Within r2SCAN, Zr6Sb2As (Amm2) is found to have a mean Bader basin volume V_Bader of Zr of 18.2 Å³, a mean Bader basin volume V_Bader of Sb of 31.1 Å³ and a mean Bader basin volume V_Bader of As of 24.2 Å³.
S (P212121, orthorhombic) was studied in r²SCAN+rVV10, where its mean Bader basin volume V_Bader of S equals 24.5 Å³.
Sr2Pd7ZnP3 (I-4m2, tetragonal) was studied in r2SCAN, where its mean Bader basin volume V_Bader of Sr equals 16.8 Å³, its mean Bader basin volume V_Bader of Pd equals 18.4 Å³, its mean Bader basin volume V_Bader of Zn equals 12.0 Å³ and its mean Bader basin volume V_Bader of P equals 17.6 Å³.
Within r2SCAN, YPaGe2O8 (I-4m2, tetragonal) is found to have a mean Bader basin volume V_Bader of Y of 11.8 Å³, a mean Bader basin volume V_Bader of Pa of 14.7 Å³, a mean Bader basin volume V_Bader of Ge of 8.0 Å³ and a mean Bader basin volume V_Bader of O of 14.5 Å³.
TiMnRuSi (F-43m, cubic) was studied in r2SCAN, where its mean Bader basin volume V_Bader of Ti equals 8.8 Å³, its mean Bader basin volume V_Bader of Mn equals 11.8 Å³, its mean Bader basin volume V_Bader of Ru equals 17.3 Å³ and its mean Bader basin volume V_Bader of Si equals 13.0 Å³.
Within r2SCAN, YMg4Pd2 (P42/mnm, tetragonal) is found to have a mean Bader basin volume V_Bader of Y of 18.8 Å³, a mean Bader basin volume V_Bader of Mg of 7.7 Å³ and a mean Bader basin volume V_Bader of Pd of 46.6 Å³.
Dy2Ni12As7 (P-6, hexagonal) was studied in r2SCAN, where its mean Bader basin volume V_Bader of Dy equals 15.3 Å³, its mean Bader basin volume V_Bader of Ni equals 11.5 Å³ and its mean Bader basin volume V_Bader of As equals 16.4 Å³.
SrMnOS (Pnma, orthorhombic) was studied in r2SCAN, where its mean Bader basin volume V_Bader of Sr equals 18.3 Å³, its mean Bader basin volume V_Bader of Mn equals 13.5 Å³, its mean Bader basin volume V_Bader of O equals 16.7 Å³ and its mean Bader basin volume V_Bader of S equals 32.0 Å³.